compound & space group & case & experiment & method & remark & result \\
\hline
monoclinic Au-Ag-In-Sn compound Au$_3$Ag$_2$In$_2$Sn$_3$ & Pm & P = 1.5 GPa & - & r2SCAN & - & electronic density of states near the Fermi level (within about 0.2 eV) 0.365 states/eV per atom \\
rock-salt TiN & Fm-3m & - & shear modulus = 192 GPa (cubic), Young's modulus = 450 GPa (298 K), C11 = 625 GPa (cubic), C12 = 165 GPa (cubic) & LDA & - & electronic density of states near the Fermi level (within about 0.2 eV) 0.393 states/eV per atom; average band velocity magnitude at E$_F$ 7.445 10⁵ m/s; Hill-averaged shear modulus G$_H$ 212.4 GPa; aggregate Young's modulus Y (VRH) 520.4 GPa; elastic stiffness constant C$_{11}$ 688.9 GPa; elastic stiffness constant C$_{12}$ 128.9 GPa \\
monoclinic Rh-Cu-Al compound RhCu$_2$Al$_6$ & C2/m & P = 10 GPa & - & r2SCAN & doubtful & electronic density of states near the Fermi level (within about 0.2 eV) 0.253 states/eV per atom \\
orthorhombic iron cobalt boride Fe$_3$CoB$_2$ & Fmm2 & -0.8% equibiaxial strain in (010) & - & LDA & - & electronic density of states near the Fermi level (within about 0.2 eV) 0.800 states/eV per atom; DOS spin polarization near E$_F$ -1.48 %; largest atomic spin magnetic moment 1.607 Bohr magnetons; strain energy 1.870 meV per atom; mean in-plane stress (negative in compression) -4.474 GPa \\